Within LDA, ordered BaI₁.₂₅Cl₀.₇₅ in Pm is found to have a mean separation ⟨d⟩ between chlorine and its 12 closest neighbors of 3.677 Å and a mean separation ⟨d⟩ between iodine and its 12 closest neighbors of 3.790 Å.
Within LDA, ordered BaI₀.₂₅Cl₁.₇₅ in Pm is found to have a mean separation ⟨d⟩ between chlorine and its 12 closest neighbors of 3.469 Å and a mean separation ⟨d⟩ between iodine and its 12 closest neighbors of 3.596 Å.